DFT results

When a sheet of Sb6SSe3Te5 in Cm (2 layers) is calculated with HSE06+D3, the cleaving energy is 0.24 J/m².
We ran LDA on a 2D slab of SnWS4 in Pmmn (N = 4 layers) and found that its cleaving energy is 0.35 J/m².
When a 2D slab of LiCN4H2O in P-1 (1L) is calculated with rVV10, the cleaving energy is 0.74 J/m².
When a 2D slab of ordered HfS1.5Se0.5 in P-3m1 (N = 2 layers) is calculated with rev-vdW-DF2, the cleaving energy is 0.31 J/m².